DFT (LDA) predicts that BaLaFe2O6 in Fm-3m has a net magnetic moment μ of 0.62 Bohr magnetons per atom.
DFT (r2SCAN) predicts that ordered Sc0.5Al0.5N in P4/mmm has a cell volume per atom of 10.0 A^3/atom.
DFT (r2SCAN) gives the Sb_Mg defect in chalcopyrite MgSiN2 (site fraction 1/10) a cell parameter a of 4.653 Å, a cell parameter along the c axis of 8.004 Å, an average of the 4 shortest interatomic distances from the doping site of 2.337 Å and a volume change per atom of 2.758 %.
PET-OMAD-S (machine-learned potential) gives the Ge_Al defect (site 1 of 2) in GaAl2BSb4 in P3m1 (site fraction 1/8) a ΔE_sub of 0.60 eV.
DFT (PBEsol) predicts that YThP4 in Pmn21 has a mean separation ⟨d⟩ between yttrium and its 9 closest neighbors of 2.880 Å.
revPBE predicts that a slab model of the (110) surface of ordered Cd0.5Zn0.5Te (approx. thickness 9 Å, S instead of the outermost Te) has a calculated lowest direct bandgap of 1.183 eV.
DFT (r2SCAN) predicts that the (001) surface of HfZr2N3 in I4/mmm (6.9 Å film) has a DOS within ~0.2 eV of EF of 0.343 states/eV per atom.
LAK predicts that MgCdAl4S8 in F-43m has a calculated energy gap of 3.25 eV.